Calculations on tetragonal PdIrLaGe₂ [P4/nmm, no. 129] with DFT (r2SCAN) yield an interband imaginary permittivity ε″ at 0.5 eV of 56, an interband imaginary permittivity ε″ at 0.75 eV of 55, an interband imaginary permittivity ε″ at 1 eV of 45, an interband imaginary permittivity ε″ at 1.25 eV of 30, an interband imaginary permittivity ε″ at 1.5 eV of 18 and an interband imaginary permittivity ε″ at 2 eV of 9.5. Calculations on monoclinic yttrium dicarbide [C2/m, no. 12] with DFT (r2SCAN) yield a 4d orbital population per Y atom (occupied states) of 1.8, an occupied Y 4d band center relative to the Fermi level of -3.44 eV, a 2p orbital population per C atom (occupied states) of 3.2 and an occupied C 2p band center relative to the Fermi level of -5.47 eV. Calculations on monoclinic Ga₂Zn₄Sr₃ [C2/m, no. 12] with DFT (r2SCAN) yield a shortest Zn–Ga distance of 2.58 angstrom, a shortest Sr–Zn distance of 3.31 angstrom and a shortest Sr–Ga distance of 3.32 angstrom. Calculations on C13H11NSSe [P-1] with hybrid DFT (HSE06) yield a calculated minimum vertical gap between the valence and conduction bands of 3.05 eV and a calculated band gap with SOC of 3.02 eV. With DFT (r2SCAN), we obtain for monoclinic YLu₁₅O₂₄ [C2, no. 5] an E(VB) − E(VB−1) of 0.00 eV. With DFT (r2SCAN), we obtain for Rh2B [Pnma] a CIE L* of 83, a colour parameter a* of 0.00, a CIELAB b* of 4 and a C*ab of 4. Calculations on cubic PaCsO₃ [Pm3̄m, no. 221] with hybrid DFT (HSE06) yield a calculated minimum vertical gap between the valence and conduction bands of 4.92 eV, a calculated band gap with SOC of 4.04 eV and a calculated lowest direct bandgap including spin-orbit interaction of 4.47 eV. With DFT (r2SCAN), we obtain for CaLa3Mg [C2/m] a bulk elastic modulus of 23 GPa. Calculations on tetragonal YLa₄N₅ [I4, no. 79] with DFT (r2SCAN) yield an electron density-of-states effective mass of 0.39 m_0, a NC (300 K) of 6.1e+18 cm^-3, an energy separation to the next conduction band of 1.00 eV, an effective mass of a hole (m*h) of 0.92 m_0, a hole density-of-states effective mass of 2.9 m_0 and a VB effective density of states at room temperature of 1.3e+20 cm^-3. Calculations on orthorhombic InTl₂I₃ [Immm, no. 71] with r2SCAN+rVV10 yield an electron effective mass along a of 0.30 m_0, a conduction-band effective mass along b of 0.31 m_0 and an effective electron mass in the c direction of 0.31 m_0. Calculations on Sr2Au3AlSn4 [P-4m2] with DFT (r2SCAN) yield a Sr 4d projected DOS at the Fermi level (states/eV per Sr atom) of 0.19, an Au 5d projected DOS at the Fermi level (states/eV per Au atom) of 0.080, an Al 3p projected DOS at the Fermi level (states/eV per Al atom) of 0.087, a Sn 5s projected DOS at the Fermi level (states/eV per Sn atom) of 0.048 and a Sn 5p projected DOS at the Fermi level (states/eV per Sn atom) of 0.31. With r2SCAN+rVV10, we obtain for rhombohedral SnIn₃K₃S₈ [R3̄m, no. 166] a mh* (ab plane) of 0.65 m_0 and a hole effective mass along c of 8.9 m_0. Calculations on hexagonal In₃Ni₂Y₃ [P6̄2m, no. 189] with DFT (r2SCAN) yield an interband imaginary permittivity ε″ at 0.5 eV of 61, an interband imaginary permittivity ε″ at 0.75 eV of 38, an interband imaginary permittivity ε″ at 1 eV of 39, an interband imaginary permittivity ε″ at 1.25 eV of 27, an interband imaginary permittivity ε″ at 1.5 eV of 24 and an interband imaginary permittivity ε″ at 2 eV of 16. With DFT (r2SCAN), we obtain for monoclinic Mn₉Ti₂Hf [C2/m, no. 12] a 5d orbital population per Hf atom (occupied states) of 3.2, an occupied Hf 5d band center relative to the Fermi level of -2.01 eV, a 3d orbital population per Ti atom (occupied states) of 2.9, an occupied Ti 3d band center relative to the Fermi level of -1.43 eV, a 3d orbital population per Mn atom (occupied states) of 5.7 and an occupied Mn 3d band center relative to the Fermi level of -2.84 eV. With r2SCAN+U, we obtain for monoclinic CoCuPbF₆ [C2/c, no. 15] a V/N of 14.5 A^3/atom. With DFT (r2SCAN), we obtain for tetragonal InRh₃Y₄ [P4/mmm, no. 123] a Vzz(Y) of 0.88 ×10²¹ V/m², a (Vxx − Vyy)/Vzz at the Y site of 0.49, a Vzz(In) of -2.00 ×10²¹ V/m², a (Vxx − Vyy)/Vzz at the In site of 0.00, an In quadrupolar coupling constant CQ (absolute value) of 37.3 MHz and a highest zero-field quadrupole resonance frequency of the In nuclei of 6.22 MHz. With DFT (r2SCAN), we obtain for orthorhombic GaRh₆Ti₅ [Immm, no. 71] a shortest Rh–Ga distance of 2.60 angstrom and a shortest Ti–Rh distance of 2.63 angstrom. Calculations on monoclinic PuCuBr₅ [C2/c, no. 15] with hybrid DFT (HSE06) yield a calculated minimum vertical gap between the valence and conduction bands of 0.70 eV. With DFT (r2SCAN), we obtain for Mg3NiIr2 [Cmmm] a mean atoms-in-molecules (AIM) charge on Mg of 1.60 e, a mean atoms-in-molecules (AIM) charge on Ni of -0.90 e and a mean atoms-in-molecules (AIM) charge on Ir of -1.95 e. With DFT (r2SCAN), we obtain for monoclinic RbVO₂(SO₄)·3H₂O [P2₁, no. 4] a hole effective mass along the b axis of 28 m_0 and a hole mass along the a-axis of 33 m_0. Calculations on C13H13N5S [P-1] with r2SCAN+rVV10 yield a mean atoms-in-molecules (AIM) charge on C of 0.35 e, a mean atoms-in-molecules (AIM) charge on H of 0.17 e, a mean atoms-in-molecules (AIM) charge on N of -1.37 e and a mean atoms-in-molecules (AIM) charge on S of 0.11 e. Calculations on tetragonal ZnCuNb₂ [P4/mmm, no. 123] with DFT (r2SCAN) yield a 4d orbital population per Nb atom (occupied states) of 4.6, an occupied Nb 4d band center relative to the Fermi level of -1.98 eV, a 3d orbital population per Cu atom (occupied states) of 9.6, an occupied Cu 3d band center relative to the Fermi level of -3.25 eV, a 3d orbital population per Zn atom (occupied states) of 9.9 and an occupied Zn 3d band center relative to the Fermi level of -7.25 eV. Calculations on Nb3WSe8 [Cm] with r2SCAN+rVV10 yield a shear modulus of 29.5 GPa, a Young modulus of 73.2 GPa, a lateral contraction ratio ν of 0.24, a ρ of 6.93 g/cm3, a bulk modulus (K) of 36.7 GPa and a universal elastic anisotropy index of 4.0. Calculations on Y6P3TeSe2 [C2/m] with DFT (r2SCAN) yield an interband imaginary permittivity ε″ at 0.5 eV of 11, an interband imaginary permittivity ε″ at 0.75 eV of 3.5, an interband imaginary permittivity ε″ at 1 eV of 1.7, an interband imaginary permittivity ε″ at 1.25 eV of 2.3, an interband imaginary permittivity ε″ at 1.5 eV of 6.8 and an interband imaginary permittivity ε″ at 2 eV of 2.3.